With r2SCAN+D3(BJ)-ATM, we obtain for Bi2O8SbV (I-4) (under 20 GPa pressure) a mean electronic dielectric constant ε∞ of 6.340, a direction-averaged n(0) of 2.518 and a birefringence (ne − no) of -0.103. With LDA+U, we obtain for HfTiSnO6 (P312) a mean electronic dielectric constant ε∞ of 5.380, a direction-averaged n(0) of 2.319 and a birefringence (ne − no) of -0.216. Calculations on lanthanum ditelluride (C2/m) with r2SCAN (remark: doubtful) yield a mean electronic dielectric constant ε∞ of 11.10 and a direction-averaged n(0) of 3.332. With r2SCAN, we obtain for Ag4F3H (Pm-3m) (remark: doubtful) a mean electronic dielectric constant ε∞ of 6.156 and a direction-averaged n(0) of 2.481.